{"compound": "loss of one H atom from surface-bound Ru(CH3CH(CH2)CH3)F4 yielding Ru(CH3C(CH2)CH3)F4 and H adsorbates on aluminum-terminated RuAl(100)", "method": "r2SCAN+rVV10//rev-vdW-DF2", "remark": "this method puts whole depositions too far uphill", "reaction energy for separately adsorbed reactants and products [eV]": -0.24}
{"compound": "monoclinic HfO2", "system": "substitutional Si on the Hf site (SiHf), most stable configuration of each charge state", "method": "DD-r2SCAN", "remark": "not checked against measurements", "ε(+1/0) − E_v [eV]": 1.11, "pressure dependence of the (+1/0) level above E_V, d(E_T − E_V)/dP [meV/GPa]": 32, "d[E_C − ε(+1/0)]/dP [meV/GPa]": -25}
{"compound": "cyclic adsorbate cyclo[CH2CH2CH2CH2CH2CH2] on a Mo(110) slab", "method": "rev-vdW-DF2", "intramolecular C–C bond length of the adsorbed species [Å]": 1.53}
{"compound": "the aqueous conversion of [In(NO3)2(H2O)4]⁺ (octahedral, singlet, ligand bound by 2 O) to [In(NO3)2(H2O)4]⁺ (pentagonal bipyramidal, singlet, ligand bound by 3 O)", "system": "ligand, in any protonation state: nitrate", "method": "PBE0-D3(BJ)/SMD//B3LYP-D4 with no outer waters", "remark": "not checked against measurements", "standard Gibbs energy change at 25 °C [kJ mol⁻¹]": -5.7}
{"compound": "SiH3OC(CH3)(CHC(CH3)(O))* → acac* + SiH3* on Ir(111)", "system": "acac: acetylacetonate", "method": "harmonic transition-state theory on r2SCAN+rVV10//rev-vdW-DF2", "remark": "the same calculation in rev-vdW-DF2 missed its lab check on barriers; the path may rise further; the barrier may be far too high, as the path may not begin at the reactant's lowest pose; it probably has a faster way to split; only an estimate, as no saddle converged; further bonds break past the saddle", "base-10 logarithm of the per-site reverse rate constant in s⁻¹ at 300 °C and unit coverages": -0.1, "common logarithm of the reaction probability per molecule striking the surface from the gas at 300 °C": 0.0}
{"compound": "atomic F adsorbed on Si-terminated tetragonal MoSi2(112)", "method": "optB88-vdW//rev-vdW-DF2", "remark": "the same calculation in rev-vdW-DF2 missed its lab check on binding energies", "Gibbs free energy change on adsorption (harmonic) at 200 °C and 10 Pa [eV]": -4.58, "Gibbs free energy change on adsorption (harmonic) at 300 °C and 10 Pa [eV]": -4.37, "Gibbs free energy change on adsorption (harmonic) at 400 °C and 10 Pa [eV]": -4.16}
{"compound": "amorphous In-Ga-Zn oxide (In:Ga:Zn = 1:2:1)", "system": "In atom (neighbours O at 2.08, 2.09, 2.15, 2.28 and 2.31 Å; H at 2.03 Å; nearest metal In at 3.05 Å; 2.03 Å from the defect) with the most spin in its sphere at an O vacancy holding two H (charge +1; as H2; the missing O was bonded to 2 In, 1 Ga and 1 Zn; nearest metals Zn at 2.3 Å, In at 2.3 Å, In at 2.5 Å, Ga at 2.5 Å and In at 3.3 Å)", "method": "HSE06 on r2SCAN geometries", "remark": "a learned potential made the glass; this form is never the stable one in HSE06", "l = 0 component of the spin population in the atom's PAW augmentation sphere [electrons]": 0.051, "p-electron spin moment of the atom within its PAW sphere [electrons]": 0.040, "d-orbital spin population in the atom's PAW sphere [electrons]": 0.016}
{"compound": "ZrF + NH2⁺ product channel in the gas-phase dissociation of ZrF(NH2)⁺", "method": "ωB97M-V//ωB97X-D3(BJ)", "remark": "not checked against measurements; a ground state's spin is unsure", "D(0 K) [eV]": 8.89}
{"compound": "clean Ru(0001) surface", "system": "O atom (in MoO2; bonded to Mo, and to Ru of the surface) of the adsorbed product of the step MoO2Cl* → MoO2* + Cl* (earlier: MoO2Cl2 dissociates at its bond to Cl), coverage = 0.99/nm2", "method": "PBEsol ΔSCF on r2SCAN+rVV10 geometries", "remark": "not checked against measurements; the product may have lower forms", "O 1s XPS chemical shift referenced to O bonded to Mo in the free MoO2Cl2 molecule after addition of the adsorbate-free surface's work function [eV]": -3.60}
{"compound": "T-phase (P4mm) PbTiO3 (001) layer between two grounded Rh (001) contacts", "system": "17 cation planes thick, ending in PbO, fcc Rh strained to fit the film, abrupt single-domain model, at the interface that the polarization points away from", "method": "r2SCAN+rVV10", "remark": "not checked against measurements", "N_contacts/A for O(film)–Rh(electrode) [per nm²]": 6.6, "minimum distance between O in the film and Rh in the electrode [Å]": 1.95, "mean separation of film O and electrode Rh atoms in contact across the interface [Å]": 1.95, "N_contacts/A for Pb(film)–Rh(electrode) [per nm²]": 6.6, "minimum distance between Pb in the film and Rh in the electrode [Å]": 2.69, "mean separation of film Pb and electrode Rh atoms in contact across the interface [Å]": 2.69}
{"compound": "amorphous SiO2 surface with an OH density of 4.1 nm⁻²", "system": "reaction Mo(cht)(CO)3 → Mo(cht)(CO)2* + CO (Mo(cht)(CO)3 = tricarbonyl(cycloheptatriene)molybdenum) at a full inhibitor layer of bis(dimethylamino)dimethylsilane (bound by SiMe2(NMe2)2 + H* → SiC4H12N* + C2H7N; 2.1 per nm²), less one molecule per cell,, lateral cell area: 1.45 nm²", "method": "r2SCAN+rVV10", "remark": "not checked against measurements; one patch of a glass that a learned potential made; the reference layer relaxed to a lower form; the slab has a lower form", "adsorbed-product state energy with respect to the isolated reactants [eV]": 0.88}
{"compound": "aqueous cleavage of the Ge-Ge bond of GeH3-GeH3 (a cluster model of germanium) by water", "system": "alternative direct route with no adduct rather than the lowest route found, in neat water with 3 additional explicit waters", "method": "ωB97M-V/C-PCM//B3LYP-D4", "remark": "this method missed its lab check; ωB97M-V's barriers for Ge and SiGe are far above those from measured etch rates", "Gibbs energy of activation at 25 °C taken as the largest increase from the reactants or any preceding minimum [kJ mol⁻¹]": 181.3}